Computed values

near-surface diffusion of B away from the bulk in Si/Ti-terminated TiSi(210), axes b < c < a, 1.0 B atoms/nm², from its most stable site up to 2.15 Å deep to that on the surface
functional: RPBE + harmonic transition-state theory on rescaled rev-vdW-DF2 geometries and vibrations
remark: not checked against measurements; run without spin, though it may be magnetic; a host atom moved far off its site; the saddle leads to a state with a displaced host atom
log10 k (k in s⁻¹) at 200 °C: -8.1
log10 k (k in s⁻¹) at 300 °C: -4.4
log10 k (k in s⁻¹) at 400 °C: -1.8

silicon-rich hydrogenated amorphous silicon nitride (SiN:H) with 13% H (modelled as Si52N56H16), reaction Si-H + NH3 → Si-NH2 + H2 of one molecule with one Si-H bond, at one 1.48 Å bond picked for a low transition state, with the attacked Si bonded to 1 H and 3 N, and the leaving H to 1 Si
functional: transition-state theory on r²SCAN+rVV10
remark: not checked against measurements; the glass is a bond-switching model; other bonds change too; may be several orders of magnitude too high; includes the molecule's move from another atom, where it may react more easily; rough, as the saddle's unstable mode wasn't resolved; a higher saddle may lie on the way; no tunnelling or back reaction
log10(k/s⁻¹) at 25 °C, with the molecule already next to the bond: -8.5